Calculated properties

compound	case	theory	remark	energy required for desorption of the etch product [eV]
HfF4(-111)	reaction Hf(CH3)2* + 2 F* → Hf vacancy + HfF2(CH3)2(g) at a top Hf atom (originally bonded to 6 F), 1.78 nm² cell	r2SCAN+rVV10	not checked against measurements	2.75
α-AlF3(01-12), six-coordinated site	reaction Al(CF3COO)3* → Al vacancy + Al(CF3COO)3(g) at a top Al atom (originally bonded to 6 F), surface unit cell of 1.92 nm²	r2SCAN+rVV10	not checked against measurements; a state may be metastable	6.03
GaF3(01-12), fivefold site	reaction Ga(C2H5)2* + F* → Ga vacancy + GaF(C2H5)2(g) at a top Ga atom (originally bonded to 5 F), surface unit cell of 2.01 nm²	HSE06-D3(BJ)//r2SCAN+rVV10	not checked against measurements; a state may be metastable	2.46
fluorinated (-111) facet of m-ZrO2 carrying 18.0 F per square nanometre	reaction Zr(tfac)2* + 2 F* → Zr vacancy + ZrF2(tfac)2(g) (tfac = trifluoroacetylacetonate) at a top Zr atom (originally bonded to 6 F; already out on the surface, 6.4 Å from its lattice site), on a reconstructed surface, cell area 1.33 nm²	HSE06-D3(BJ)//r2SCAN+rVV10	not checked against measurements; crowded by its periodic images; the surface has many rebuilt forms, and lower ones may exist; the surface is metastable, as it has a lower form	3.68
β-ZrF4(100) with one additional formula unit of ZrF4	reaction Zr(N2H4)2* + 4 F* → ZrF4(N2H4)2(g) at the added Zr atom (originally bonded to 6 F), surface unit cell of 1.54 nm²	ωB97M-V//r2SCAN+rVV10	not checked against measurements; a state may be metastable	3.50
LaCl3(10-10) slab	reaction La(C2H5)3* → La vacancy + La(C2H5)3(g) at a top La atom (originally bonded to 8 Cl), surface unit cell of 1.96 nm²	ωB97M-V//r2SCAN+rVV10	not checked against measurements	4.42